- a-Si3N4 with an areal density of 4.3 per nm² for NH2 and 4.3 per nm² for NH, (cyclopentadienyl)tris(dimethylamido)hafnium adsorbed, in-plane cell area 1.16 nm²: r2SCAN+rVV10 (remark: not checked against measurements; a lower, reacted state exists; one patch of a glass that a learned potential made; the slab has a lower form) molecular adsorption energy (negative if bound) -1.09 eV
- pristine W(110), acetic acid adsorbed, in-plane cell area 1.13 nm²: optB88-vdW//r2SCAN+rVV10 (remark: not checked against measurements; the adsorbed molecule has a nearly broken bond) molecular adsorption energy (negative if bound) -1.83 eV
- a-SiO2 with a surface OH coverage of 4.1 per nm², bis(cyclopentadienyl)dimethylhafnium adsorbed on a full inhibitor layer of bis(dimethylamino)dimethylsilane (bound by SiMe2(NMe2)2 + H* → SiC4H12N* + C2H7N; 2.1 per nm²), in-plane cell area 1.45 nm²: rev-vdW-DF2//r2SCAN+rVV10 (remark: not checked against measurements; one patch of a glass that a learned potential made; the slab has a lower form) molecular adsorption energy (negative if bound) -0.79 eV
- amorphous HfO2 with 6.7 OH per nm², tetrakis(ethylmethylamido)hafnium adsorbed on a full inhibitor layer of aniline (bound by aniline + OH* → C6H6N* + H2O; 4.2 per nm²), 1.19 nm² cell: HSE06-D3(BJ)//r2SCAN+rVV10 (remark: not checked against measurements; crowded by its periodic images; one patch of a glass that a learned potential made) molecular adsorption energy (negative if bound) -0.89 eV
- a-Al2O3 with a surface OH coverage of 7.2 per nm², MoO2Cl2 adsorbed on a full inhibitor layer of methanesulfonic acid (bound by MeSO3H + OH* → CH3SO3* + H2O; 3.6 per nm²), less one molecule per cell,, in-plane cell area 1.11 nm²: rev-vdW-DF2//r2SCAN+rVV10 (remark: not checked against measurements; includes a rearrangement of the surface; one patch of a glass that a learned potential made; the slab has a lower form) molecular adsorption energy (negative if bound) -1.04 eV
- bare Ru(0001), methoxo(methyl)bis(methylcyclopentadienyl)hafnium adsorbed on a full inhibitor layer of butanal (bound by butanal → C4H7O* + ½ H2; 3.8 per nm²), less one molecule per cell,, 1.57 nm² cell: optB88-vdW//r2SCAN+rVV10 (remark: not checked against measurements) molecular adsorption energy (negative if bound) -1.27 eV
- clean TiN(100), MoCl5 adsorbed on a full inhibitor layer of ethanol (bound by EtOH → C2H5O* + ½ H2; 6.7 per nm²), in-plane cell area 1.78 nm²: rev-vdW-DF2//r2SCAN+rVV10 (remark: not checked against measurements; the adsorbed precursor is ionized, so this holds only at about one per cell) molecular adsorption energy (negative if bound) -1.23 eV
- pristine Cu(111), H2 adsorbed, in-plane cell area 0.88 nm²: optB88-vdW//r2SCAN+rVV10 (remark: not checked against measurements) molecular adsorption energy (negative if bound) -0.06 eV
- bare WC(0001), ending in W, bis(ethylcyclopentadienyl)ruthenium adsorbed on a full inhibitor layer of aniline (bound by aniline → C6H6N* + ½ H2; 3.4 per nm²), less one molecule per cell,, in-plane cell area 0.88 nm²: r2SCAN+rVV10 (remark: not checked against measurements; crowded by its periodic images) molecular adsorption energy (negative if bound) -1.30 eV
- Si(100)-(2×1), with one OH and one H on each dimer, and every OH on the same side of the row, bis(ethylcyclopentadienyl)ruthenium adsorbed on a full inhibitor layer of (dimethylamino)trimethylsilane (bound by SiMe3(NMe2) + H* → SiC3H9* + C2H7N; 3.4 per nm²), 1.18 nm² cell: r2SCAN+rVV10 (remark: not checked against measurements; crowded by its periodic images) molecular adsorption energy (negative if bound) -0.66 eV
- pristine Mo(110), bis(cyclopentadienyl)dihydridomolybdenum adsorbed on a full inhibitor layer of bis(dimethylamino)dimethylsilane (bound by SiMe2(NMe2)2 → SiC6H17N2* + ½ H2; 2.0 per nm²), less one molecule per cell,, in-plane cell area 1.54 nm²: rev-vdW-DF2//r2SCAN+rVV10 (remark: not checked against measurements) molecular adsorption energy (negative if bound) -1.92 eV
- a-TiO2 with a surface OH coverage of 4.1 per nm², MoO2Cl2 adsorbed on a full inhibitor layer of (dimethylamino)trimethylsilane (bound by SiMe3(NMe2) + H* → SiC3H9* + C2H7N; 3.4 per nm²), in-plane cell area 1.46 nm²: ωB97M-V//r2SCAN+rVV10 (remark: not checked against measurements; one patch of a glass that a learned potential made) molecular adsorption energy (negative if bound) -0.48 eV